Simulation summary

At the TASK level, H interstitial close to the Ge(001)/Al2O3 interface (3.9 Å into the Ge from interface 1, the upper (001) face of Ge against Al2O3, bonded to 2 Ge at charge +1, bonded to 1 Ge at charge -1) (remark: one site in one model; shallow levels aren't counted) shows a stable charge with the Fermi level at the VBM of Ge of 1 e and a stable charge with the Fermi level at the CBM of Ge of -1 e.

According to HISS, a Ge dangling bond with three Ge back-bonds in the near-interface region of Ge(110) covered by GeO2 (0.9 Å into the Ge from interface 1) (remark: one site in one model; shallow levels aren't counted) has a stable charge with the Fermi level at the VBM of Ge of 0.00 e and a stable charge with the Fermi level at the CBM of Ge of -1 e.